{"compound": "MgTiO₃", "space_group": "C2/m, No. 12", "system": "+3% (001) biaxial strain", "method": "DFT-PBE", "computed smallest direct gap [eV]": 2.954, "experimental value": "unstrained MgTiO3 (geikielite, R-3): band gap = 3.7 eV"}